PET-OMat-S+D3(BJ) (machine-learned potential) predicts that ordered Hf₀.₅Zr₀.₅Se₂ (P2/m, no. 10) has a B0 of 41 GPa.
MACE-MPA-0 (machine-learned potential) gives a neutral In-on-Ga antisite (site 3 of 3) in In2Ga3As5 (Cm) (40-atom cell, from the pure elements) a ΔEf of 0.19 eV.
GGA-PBEsol gives InAlO₃ (R32, no. 155) a G_VRH of 90.14 GPa, a Hill-averaged Young's modulus of 235.3 GPa, an elastic constant C11 of 355.3 GPa, an elastic constant C12 of 169.8 GPa, an elastic constant C13 of 121.3 GPa and an elastic constant C33 of 293.7 GPa.
RPBE predicts that a neutral missing Nb atom (next to 3 C and 3 N) in Nb₄CN₃ (Cm, no. 8) (24-atom cell, from the pure elements) (remark: doubtful: it includes the strain energy of another functional's geometry) has a ΔEf of 3.81 eV.
GGA-PBEsol predicts that CuPt-ordered Ga₀.₅Al₀.₅As has a unit cell dimension a of 4.008 Å and a unit-cell edge length c of 19.63 Å.
DFT-LDA predicts that the (010) InSb surface (Pmmn, no. 59) (11.7 Å film) has an electron work function of 4.55 eV. In experiments on InSb (zinc blende, F-43m), the work function is 4.77 eV.
GGA-PBE predicts that GeSnSi₂O₈ (Immm, no. 71) has a low-frequency dielectric constant of 16.4.
GGA-PBEsol predicts that the (112̄0) Tl₃AsSe₃ surface (R3m, no. 160) (9.7 Å film) has a mean NN distance of 2.663 Å, a slab thickness d between the centres of the outermost atoms of 8.559 Å and a shortest interatomic distance of 2.378 Å.
PBE+D3(BJ) predicts that a sheet of MoPBr (P63mc) (3 layers) has a cleaving energy of 1.12 J m⁻².
GGA-PBEsol gives a neutral Si vacancy in Mg2SiO4 (Pbam) (28-atom cell) a mean radial displacement of the defect's first coordination shell (positive outward) of 0.251 Å and a maximum host-atom displacement of 0.296 Å.
GGA-PBEsol gives a (010) film of HfZrO4 (about 7 Å thick ({100} on the underlying tetragonal axes)) a unit cell dimension a of 3.569 Å, a lattice parameter b of 10.31 Å, a mean NN distance of 2.009 Å and a separation of the outermost nuclei along the surface normal of 5.694 Å.
optB88-vdW predicts that TaSe₂ (P6₃/mmc, no. 194) (remark: doubtful) has a DOS within ~0.4 eV of EF of 0.659 states/eV per atom.